Task: estimate the r2SCAN result for CuCoSiS4 (space group Imma).
Answer: formation energy -0.6 eV/atom

Task: estimate the HSE06 result for CrMnSr2O6 (space group #225).
Answer: calculated direct band gap 1.05 eV

Q: What does HSE06 give for ZnKAsCl6 (space group #149)?
A: The calculated direct band gap is 4.41 eV, the calculated E_g (with SOC) is 4.30 eV and the calculated direct band gap with SOC is 4.30 eV.

Q: What does r2SCAN+rVV10 give for H3S2 (space group #1)?
A: The hull distance is 27 meV atom⁻¹, the cohesive energy is 2.76 eV/atom and the ρ_calc is 1.51 g/cm³.

Q: What does r2SCAN+rVV10 give for ZnGdCsTe3 (space group #63)?
A: The band center ε_3d − E_VBM of occupied Zn states is -6.88 eV, the occupation n_5s per Te atom is 1.8, the band center ε_5s − E_VBM of occupied Te states is -10.51 eV, the occupation n_5p per Te atom is 4.8 and the band center ε_5p − E_VBM of occupied Te states is -1.81 eV.

Task: estimate the r2SCAN result for SnAgCa (space group #44).
Answer: Fermi-level DOS projected onto Ca 3d orbitals (per eV per Ca atom) 0.20, Fermi-level DOS projected onto Ag 4d orbitals (per eV per Ag atom) 0.051, Fermi-level DOS projected onto Sn 5s orbitals (per eV per Sn atom) 0.012 and Fermi-level DOS projected onto Sn 5p orbitals (per eV per Sn atom) 0.43

Task: estimate the r2SCAN result for PdRhBaSb2 (space group #129).
Answer: maximum ρλ over the transport axes 173 ×10⁻¹⁶ Ω m²

Task: estimate the r2SCAN result for In12Ag7Sr2 (space group #174).
Answer: calculated bandgap energy 0.0 eV

Q: What does r2SCAN+rVV10 give for Tl2ZnGeCl6 (space group R-3)?
A: The occupation n_6s per Tl atom is 2.0, the band center ε_6s − E_VBM of occupied Tl states is -3.74 eV, the occupation n_6p per Tl atom is 0.7, the occupation n_3d per Zn atom is 10, the band center ε_3d − E_VBM of occupied Zn states is -6.32 eV and the occupation n_4s per Ge atom is 1.9.

Q: What does HSE06 give for Sr6Si2NH (space group #14)?
A: The calculated bandgap energy is 1.3 eV.

Q: What does r2SCAN give for Ga2Zn8Ir (space group #12)?
A: The mean atomic volume is 15 Å³/atom.

Task: estimate the r2SCAN result for InNi4 (space group #87).
Answer: occupation n_3d per Ni atom 8.9, band center ε_3d − E_F of occupied Ni states -1.86 eV, occupation n_5s per In atom 1.3, band center ε_5s − E_F of occupied In states -6.94 eV, occupation n_5p per In atom 2.6 and band center ε_5p − E_F of occupied In states -3.93 eV